First-principles data

With r²SCAN+rVV10, we obtain for triclinic Na4SnO4 (P-1) a theoretical Eg of 2.7 eV. With DD-r²SCANH with spin-orbit coupling, we obtain for monoclinic YInS3 (P21/m) a theoretical Eg of 3.6 eV. Calculations on α-Bi2O2(SeO3) (Aem2) with an optimally tuned hybrid with spin-orbit coupling yield a theoretical Eg of 4.0 eV. Calculations on triclinic Sc4As2O9 (P1) with DD-r²SCANH with spin-orbit coupling yield a theoretical Eg of 4.9 eV. Calculations on CrSeBr (Pmmn) with r²SCAN+rVV10 yield a theoretical Eg of 0.5 eV. With HSE06, we obtain for triclinic BiNiO(AsO4) (P-1) a theoretical Eg of 4.4 eV. Calculations on scheelite-type KTcO4 with G0W0 with spin-orbit coupling yield a theoretical Eg of 6.4 eV. With HSE06, we obtain for monoclinic OsSb4 (C2/m) a theoretical Eg of 0.4 eV. Calculations on trigonal MgZnSeS (P3m1) with HSE06 yield a theoretical Eg of 3.1 eV. Calculations on B-type Sc2O3 (C2/m) with HSE06 yield a theoretical Eg of 5.2 eV. In experiments on Sc2O3 (Ia-3), the band gap is 5.7 eV. With HSE06, we obtain for orthorhombic SrGa2As2O7 (Pnma) a theoretical Eg of 4.4 eV. Calculations on monoclinic DyICl2 (C2/m) with HSE06 (remark: 4f levels left out) yield a theoretical Eg of 4.4 eV.